- α-cristobalite SiO2(101) at a hydroxyl coverage of 4.9 nm⁻² (one OH per silanol Si), reaction O-Pd(acac)* + H2 → O-PdH* + Hacac (co-reactant's ligand exchange; following O-H* + Pd(acac)2 → O-Pd(acac)* + Hacac; the grafted Pd is bonded to one O and one OH of the surface), 1.63 nm² cell: transition-state theory on r²SCAN+rVV10 (remark: this method missed its lab check on barriers; the products lie above the transition state) log10 of the rate of crossing the barrier in s⁻¹ (from the gas at 1 Torr, per free site, 100 °C) -10.6, log10 of the rate of crossing the barrier in s⁻¹ (from the gas at 1 Torr, per free site, 200 °C) -7.6, log10 of the rate of crossing the barrier in s⁻¹ (from the gas at 1 Torr, per free site, 300 °C) -5.6, log10 of the rate of crossing the barrier in s⁻¹ (from the gas at 1 Torr, per free site, 400 °C) -4.1